La2GeSi3 [Imm2], (001) surface
functional: RPBE
energy of nitrogen adsorption with the revised Perdew–Burke–Ernzerhof (RPBE) functional: -0.45 eV

PdTl₂ [I4/mcm]
functional: DFT (PBEsol)
bulk modulus K: 75 GPa